Calculated properties

Crystal  Space group  Case  Method  Remark  Result
In3AlAs4  P-43m, #215  Co on the Al site (Co_Al), ordered phase of the alloy  DD-RSH-CAM  a further charge may be stable; this method missed its lab check  highest stable charge q 0.00 e; lowest stable charge state q -1 e
amorphous In-Ga mixed oxide with a molar In-to-Ga ratio of 3:1  -  O atom (bonded to 2 In and 1 Ga; 2.90 Å from the defect) at an O vacancy (charge 0; the missing O was bonded to 2 In and 1 Ga; nearest metals Ga at 1.6 Å, In at 2.2 Å, In at 2.6 Å, Ga at 3.0 Å and In at 3.6 Å)  LAK on r2SCAN geometries  such values missed their lab check; a learned potential made the glass  C_Q (e²qQ/h) of ¹⁷O 3.39 MHz
bare bixbyite In2O3(111)  -  etch step CHF3(g) → CHF2 (on 1 O) + F (on 2 In) (CHF3 breaking its C-F bond), 1.78 nm² cell  HSE06-D3(BJ)//r2SCAN+rVV10  not checked against measurements  ΔE_ads prior to reaction (< 0 when bound) -0.50 eV; ΔE (separated reactants → product) -2.05 eV
HF/a-HfO2 (coverage 10.0 nm⁻², clean starting surface)  -  1.20 nm^2 surface supercell  r2SCAN+rVV10  a rebuilt layer, which a real surface needn't reach; one patch of a glass that a learned potential made  ⟨q_Bader⟩ before modification, lifted surface Hf bonded to 6 added F 2.66 e; mean net Bader charge after modification, lifted surface Hf atoms bonded to 6 added F atoms 2.88 e; Hf–O bond length before modification, averaged over the intact back bonds of raised surface Hf bonded to 6 added F 2.004 Å; mean intact Hf–O back-bond length after modification for a raised surface Hf atom bound to 6 added F 2.192 Å
amorphous InGaZnO4 with a low mass density of 5.53 g cm⁻³  -  O atom (neighbours Ga at 1.84 Å (which has 4 O), Ga at 1.87 Å (4 O), Zn at 2.00 Å (4 O); 2.7 Å from the defect) at an O vacancy holding one H (charge -1; as H on metal; the missing O was bonded to 1 In, 1 Ga and 1 Zn; nearest metals Zn at 1.8 Å, In at 2.4 Å, Ga at 2.8 Å, In at 2.9 Å and Zn at 3.0 Å)  r²SCAN  such values missed their lab check; a learned potential made the glass; metals trap two of the electrons, and in HSE06 such forms are almost never as stable as charge +1; includes a lasting rearrangement of the glass  C_Q (e²qQ/h) of ¹⁷O 6.05 MHz; EFG tensor asymmetry 0.26
sapphire (Al2O3)  -  N on the O site next to C on the Al site (N_O–C_Al), charge +1, spin 1/2, about C1 symmetry, nucleus: C with 2 O at 1.31 Å and 1 N at 1.33 Å, part of the defect, 1.33 Å from the atom with the most spin  DD-PBE0 on HSE06 geometries  this charge is never the stable one  carbon-13 contact hyperfine coupling -29.0 MHz; b(¹³C) (where A∥ = a + 2b) 2.35 MHz; Voronoi spin population of the atom 0.009 electrons
Mo  Im-3m, #229  substrate-free layer, 3 nm thick, parallel to the (100) plane, thickness of 19 atomic planes  PBEsol on rescaled r2SCAN geometries  not checked against measurements  per-atom excess energy E_exc vs. bulk (0 K) 0.230 eV atom⁻¹; excess energy normalized by the nominal surface area at 0 K 3.57 J/m^2
P–Fe pair (neutral atoms, isolated)  -  collision: head-on, energy: CM frame, electronic state: lowest found  scalar-relativistic LDA  not checked against measurements  minimum approach distance at an energy of 1 eV 1.484 Å; minimum approach distance at an energy of 3 eV 1.427 Å; minimum approach distance at an energy of 10 eV 1.297 Å; minimum approach distance at an energy of 30 eV 1.106 Å; minimum approach distance at an energy of 100 eV 0.877 Å; minimum approach distance at an energy of 300 eV 0.678 Å
layered hexagonal (held flat) Al0.67Sc0.33N with B on 16.7% of the cation sites  -  clamped to the wurtzite phase's (0001) plane at +2% biaxial strain, one quasi-random Al24Sc16B8N48 cell  r2SCAN+rVV10  not checked against measurements  lattice parameter a 3.282 Å; c-axis lattice constant 4.627 Å
gas-phase ion-pair formation e⁻ + SeMe(NCO) → SeMe⁺ + NCO⁻ + e⁻  -  -  r2SCAN-D4//ωB97X-D3(BJ)  not checked against measurements  thermochemical threshold at 0 K 7.98 eV
clean (001) surface of C54-TiSi2  -  reaction Hf(OiPr)4 → C12H27HfO4* + H* (by C-H scission; Hf(OiPr)4 = tetraisopropoxohafnium), simulation cell cross-section 1.57 nm²  RPBE//r2SCAN+rVV10  r2SCAN+rVV10 missed its lab check on barriers; the slab has a lower form  ETS relative to the separated reactants 0.56 eV
the 180° domain wall on (21-30) in wurtzite ZnO  -  an IDB* with a kink every 2½ cells, whose step moves those kinks  r2SCAN+rVV10  -  mean bond length dav of Zn away from the domain wall 1.967 Å; mean bond distance around Zn atoms at the domain wall 1.965 Å; mean Zn bond length at the transition state for domain-wall motion 1.974 Å
monoclinic P21/c HfO2 with 9.38% cation-site Mg doping and 4.69% of O sites vacant for charge compensation  -  zero stress, one Hf29Mg3O61 special quasirandom structure (SQS)  r2SCAN+rVV10  -  crystallographic density 9.488 g/cm3; effective polar phonon frequency ω_eff 345 1/cm
SiHCl3 adsorbed on dried amorphous SiO2, with strained, exposed Si and 1.4 free OH per nm²  -  coverage 0.69 per nm², reacted: split into SiCl3 (on O) and H (on Si), 1 Si-H bond opened  HSE06-D3//r2SCAN+rVV10  the same calculation in r2SCAN+rVV10 missed its lab check; one small patch, and a learned potential made the glass; the surface is metastable, as it has a lower form; other products may be lower  reactive adsorption energy E_ads vs. gas-phase adsorbate (more negative = stronger binding) -1.93 eV
w-Al0.75Sc0.25N with Be at 12.5% of the metal sites and charge-balancing vacancies at 4.17% of the N sites  -  zero stress, one Al30Sc12Be6N46 special quasirandom structure (SQS)  r2SCAN+rVV10  -  cell volume per cation 22.05 Å^3; ratio of the c to the a lattice parameter 1.549; average internal parameter u 0.3924
RuCl3 adsorbed on Ru/Si-terminated CsCl-type RuSi(110)  -  -  rev-vdW-DF2  this method missed its lab check on binding energies  harmonic Gibbs free energy of adsorption at 10 Pa and 200 °C -2.83 eV; harmonic Gibbs free energy of adsorption at 10 Pa and 300 °C -2.52 eV; harmonic Gibbs free energy of adsorption at 10 Pa and 400 °C -2.21 eV
adsorbed layer of W atoms on Si-terminated tetragonal WSi2(112)  -  cell cross-section 1.24 nm^2  rev-vdW-DF2  the surface itself rearranges; lies above a mixture of thinner and denser layers in rev-vdW-DF2; may be far too high, as forms that rebuild the surface were set aside  Φ at 9.6 adsorbates per nm² 4.69 eV; mean net charge per adsorbate from Bader analysis, coverage 9.6 per nm² 0.07 e
the gas-phase reaction SiCl3(NiPr2) → SiCl3 + NiPr2  -  -  a collision-limit estimate on r2SCAN-D4//PBE0-D3(BJ)  not checked against measurements  maximum possible log10 k∞ at 200 °C, k∞ in s⁻¹ -19.1; maximum possible log10 k∞ at 300 °C, k∞ in s⁻¹ -12.2; maximum possible log10 k∞ at 400 °C, k∞ in s⁻¹ -7.4
an O vacancy near the interface of Al2O3 on 4H-SiC(0001)  -  3.4 Å into the amorphous Al2O3 from interface 1, the Si face, (0001), of 4H-SiC against Al2O3, at a site bonded to 3 Al  HSE06  one site in one model; a metastable level; includes a wider rearrangement of the stack; not converged with the cell's size; this method missed its lab check  +1/0 trap level above the valence band edge of 4H-SiC 1.10 eV; ε(+1/0) relative to the conduction band minimum of 4H-SiC, measured downward 2.04 eV; (+1/0) charge transition level above the VBM of amorphous Al2O3 3.02 eV; (+1/0) charge transition level below the CBM of amorphous Al2O3 2.42 eV
dissociation of FeCl(CO)3 into Fe(CO)3 and Cl in the gas phase  -  -  r2SCAN-D4//ωB97X-D3(BJ)  not checked against measurements; a ground state's spin is unsure  D_0 3.45 eV
aqueous half-reaction [Fe(OH)4]⁻ + e⁻ ⇌ [Fe(OH)4]²⁻  -  -  r2SCAN-D4/SMD//B3LYP-D4 with no outer waters and a literature proton hydration energy  the same calculation in ωB97M-V/SMD missed its lab check; the method's mean absolute error on like measurements is 0.26 V  standard reduction potential vs. SHE -1.65 V
wurtzite GaN co-doped with Mg (16.7% of cation sites) and Zr (16.7% of cation sites)  -  (0001) film, +2% epitaxial strain, one Ga32Mg8Zr8N48 SQS supercell  r2SCAN+rVV10  -  CN_eff(Ga) 3.9; mean bond length around Ga 1.972 Å; CN_eff(Mg) 4.0; mean bond length around Mg 2.087 Å; CN_eff(Zr) 4.0; mean bond length around Zr 2.080 Å
HBr adsorbed on AlN(0001), with NH2 on three in four of the top Al atoms and NH3 on the rest  -  coverage 1.00 per nm², intact  ωB97M-V//r2SCAN+rVV10  not checked against measurements; the slab has an unscreened polarization field; at best metastable, as a reacted form is lower in r2SCAN+rVV10  adsorbate binding energy Eb (more negative = stronger binding) -0.21 eV
gas-phase reaction CH3NC(CH3)NCH2 → CH3NCCH2 + CH2NH  -  -  optB88-vdW//PBE0-D3(BJ)  the same calculation in ωB97M-V missed its lab check on main-group barriers  ΔH‡(298 K), single step 260.9 kJ mol⁻¹
tetragonal (P42/nmc) HfO2 with Al on 12.5% of the cation sites, Ce on 6.25% of the cation sites and compensating vacancies on 3.12% of the O sites  -  stress-free, one quasi-random Hf26Al4Ce2O62 cell  LDA  not checked against measurements; the tetragonal cell is distorted, and is tetragonal only on average  average high-frequency dielectric constant ε∞ 5.07
amorphous Ga-Zn oxide (Ga:Zn = 2:1)  -  O atom (bonded to 2 Ga and 2 Zn; to 2 Ga and 1 Zn without the defect; 3.68 Å from the defect) at interstitial H (charge +1; as a hydroxyl; nearest metals Ga at 2.4 Å, Ga at 2.5 Å, Zn at 2.8 Å, Zn at 2.9 Å and Zn at 3.3 Å)  r²SCAN  not checked against measurements; a learned potential made the glass; includes a lasting rearrangement of the glass; without the cell's charged background, about 0.2 eV higher per unit of positive charge; with the core hole its sign may differ  initial-state contribution to the O 1s binding energy shift from the average over O atoms in the defect-free film 0.17 eV; initial-state O 1s core-level binding energy shift relative to the same atom in the defect-free structure 0.74 eV
Si(100)-(2×1):OH,H with one OH and one H per dimer and the OH groups aligned along one side of the row  -  reaction O-H* + HfCl4 → O-HfCl3* + HCl (first ligand exchange), periodic surface cell, 1.18 nm²  rev-vdW-DF2//r2SCAN+rVV10  r2SCAN+rVV10 missed its lab check on barriers  forward reaction barrier from the adsorbed state 0.65 eV; ETS relative to separated reactants -0.38 eV; ΔE‡_rev (adsorbed products) 0.25 eV; energetic span δE, max(Ej − Ei) with state j after state i, desorption included 0.65 eV
AlMe2(OiPr) adsorbed on Ru(0001), with a quarter layer of O in hcp hollows (2×2)  -  molecular adsorbate, areal density 0.99 nm⁻²  r2SCAN+rVV10  -  distortion energy of the surface on adsorption 0.22 eV; deformation energy of the adsorbate 0.90 eV; interaction energy between the deformed adsorbate and the deformed surface -3.64 eV; change in nonlocal dispersion energy on adsorption -0.73 eV
HfCp2Me2 adsorbed on hydroxylated anatase TiO2(001), with 4.7 terminal OH per nm²  -  molecular adsorbate, areal density 0.78 nm⁻²  rev-vdW-DF2//r2SCAN+rVV10  not checked against measurements; the real surface's reconstruction is left out  adsorbate binding energy Eb (more negative = stronger binding) -0.70 eV
the gas-phase dissociative ionization e⁻ + GeH2(C2H4) → GeH(C2H4)⁺ + H + 2 e⁻  -  -  ωB97M-V//ωB97X-D3(BJ)  not checked against measurements  thermochemical threshold at 0 K 9.67 eV
zinc-blende SiGe  F-43m  Cu on Si's site, an ordered alloy, in its lowest form at each charge  HSE06  the spin is unsure; not checked against measurements  relaxation volume for q = -1, EF at the VBM -1.8 Å^3; relaxation volume for q = -1, EF at the CBM 1.0 Å^3; (dE_f/dε_∥)_min over orientations, (001) biaxial strain, tension positive, q = -1, EF = E_VBM -126 meV/%; largest (most positive) strain derivative of the formation energy among defect orientations, (001) biaxial tension, charge state -1, Fermi level at the valence band maximum 81 meV/%; dE_f/dε for uniaxial stress ∥ [110] (ε > 0 in tension, q = -1, EF = E_VBM, min. over orientations) -61 meV/%; formation energy change per unit tensile strain under [110] uniaxial stress, highest value over orientations, q = -1, EF at the valence band maximum 39 meV/%
Cu  Fm-3m, #225  substitutional Ta on the Cu site at the maximum of the generalized stacking fault energy (GSFE) curve for 1/6[11-2] slip on the (111) plane  r²SCAN  -  Bader charge on Ta at the site closest to the fault plane 1.19 e; nearest-neighbour distance of Ta at the site closest to the fault plane 2.546 Å; net atomic charge of Ta from Bader analysis, far from the fault 1.18 e; shortest interatomic distance to Ta at a site far from the fault 2.582 Å; relaxation volume Ω_rel in the bulk-like region distant from the fault 7.9 Å^3